Q: What does r2SCAN meta-GGA give for InAu₂Sb (space group R3̄m) (uniaxial strain ∥ [11̄00]: +2.4%)?
A: The lowest Γ-point phonon frequency excluding acoustic modes (imaginary reported as negative) is 73.94 cm⁻¹.

Q: What does DFT-LDA give for Ca₂Cd₂SiGe (space group Imma)?
A: The formation energy is -0.43 eV/atom.

Q: What does HSE06 hybrid DFT give for LuC₃O₆H₃ (space group R3m)?
A: The calculated Eg is 5.81 eV.

Task: estimate the HSE06+BSE result for MgCuZn₂O₄ (space group Pmm2).
Answer: Eb (lowest direct exciton) 2.308 eV and lowest dipole-allowed exciton energy 2.339 eV

Task: estimate the r2SCAN+D3(BJ) result for Bi₃SbS₄Br₄ (space group P1).
Answer: formation energy -0.73 eV/atom

Task: estimate the MACE-MPA-0 (machine-learned potential) result for Sr₂CN₂O (space group R3̄m).
Answer: B0 67 GPa

Q: What does HSE06 hybrid DFT give for MnCdSe₂ (space group R3̄m) (constrained to the MnHgSe₂ lattice)?
A: The near-Fermi-level density of states (DOS, window half-width ≈ 0.2 eV) is 0.304 states/eV per atom, the spin polarization ratio near the Fermi energy is 58.98 % and the maximum local spin moment is 3.926 Bohr magnetons.

Task: estimate the r2SCAN+D3(BJ)-ATM result for Ba₃BrCl₅ (space group Amm2).
Answer: max. Γ phonon freq. (computed cell) 213.0 cm⁻¹ and mixing energy relative to BaBr₂ and BaCl₂ in the P6̄2m structure 19.22 meV per atom

Task: estimate the r2SCAN meta-GGA result for Li₂In₂TeSe₃ (space group C2).
Answer: average volume per atom 28.0 Å^3/atom

Q: What does r2SCAN meta-GGA give for MnCuGa (space group P63/mmc) (+1.6% biaxial strain in the (11-20) plane)?
A: The calculated Eg is 0.00 eV.

Q: What does HSE12 give for Sc₂SnSe (space group R3̄m) (constrained to the Sc₂GeSe lattice)?
A: The lowest Γ-point phonon frequency excluding acoustic modes (imaginary reported as negative) is 155.0 cm⁻¹.

Q: What does r2SCAN meta-GGA give for Pb₃GeSi₁₀ (space group R3m)?
A: The crystal density is 4.806 g/cm3, the average nearest-neighbor distance ⟨dNN⟩ is 2.413 angstrom, the a-axis length is 4.072 angstrom, the unit-cell edge length c is 70.36 angstrom and the average nearest-neighbor distance at the 4-coordinate Pb site is 2.646 angstrom.

Task: estimate the PET-OMat-S (machine-learned potential) result for CsNaMg₂As₂ (space group P4mm).
Answer: lowest Γ-point phonon frequency excluding acoustic modes (imaginary reported as negative) 53.15 cm⁻¹

Q: What does SevenNet-l3i5 (machine-learned potential) give for Er₂BiS₂ (space group I4/mmm) (remark: doubtful: it relaxed to a cell whose proportions differ from the given one's by over 8%)?
A: The formation energy is -1.33 eV/atom.

Q: What does HSE06 hybrid DFT give for Al₂Ga₂GeAs₂Se (space group C2)?
A: The calculated Eg is 1.82 eV.

Q: What does r2SCAN meta-GGA give for InAlO₂ (space group P6₃/mmc)?
A: The formation energy is -2.43 eV/atom.

Q: What does DFT (PBEsol) give for Sr₃GeN₃ (space group R3̄) (remark: doubtful: the gap is so narrow that the bands may be inverted)?
A: The direction-averaged hole mass mh (harmonic mean) is 0.987 m_e.

Task: estimate the r2SCAN0 result for Al₃P₂Sb (space group P3m1) (uniaxial strain ∥ [112̄0]: -0.8%).
Answer: calculated Eg 1.58 eV

Task: estimate the HSE06 hybrid DFT result for CdSn₂O₅ (space group Cmcm).
Answer: calculated min. direct gap 2.322 eV

Q: What does N12 give for Sc2VC2 (space group C2/c)?
A: The near-Fermi-level density of states (DOS, window half-width ≈ 0.2 eV) is 0.568 states/eV per atom.

Task: estimate the r2SCAN+D3(BJ)-ATM result for Sr2HfZrO6 (space group I4/m).
Answer: direction-averaged optical dielectric constant 4.167, orientationally averaged refractive index in the long-wavelength limit 2.041 and signed birefringence (nε − nω) 0.027

Q: What does BLYP give for C40 CrSi₂ (under biaxial strain of -2% in the (0001) plane)?
A: The lowest Γ-point phonon frequency excluding acoustic modes (imaginary reported as negative) is 205.3 cm⁻¹.

Q: What does PET-OMat-S (machine-learned potential) give for MoNi2 (space group Fd-3m)?
A: The longitudinal sound speed in the polycrystalline material is 6.284 km/s, the speed of sound (shear waves, polycrystal) is 3.419 km/s and the Debye temperature from elastic constants is 493.7 K.

Task: estimate the vdW-DF3-opt1 result for Nb3W (space group Pm-3n).
Answer: near-Fermi-level density of states (DOS, window half-width ≈ 0.4 eV) 1.221 states/eV per atom